DFT results

We ran LAK ΔSCF on r2SCAN geometries on a Ga atom (with a share of the trapped electrons; neighbours O at 1.85, 1.92 and 1.97 Å; nearest metal Ga at 2.37 Å; 1.68 Å from the defect) at an O vacancy (charge 0; the missing O was bonded to 3 Ga; nearest metals Ga at 1.6 Å, Ga at 1.7 Å, Zn at 3.4 Å, Zn at 3.4 Å and Ga at 3.5 Å) in amorphous ternary oxide containing gallium and zinc in a mole ratio of 2 to 1 (remark: not checked against measurements; a learned potential made the glass; includes a lasting rearrangement of the glass) and found that its Ga 2p core-level binding energy shift relative to the Ga average in the defect-free film is -0.20 eV.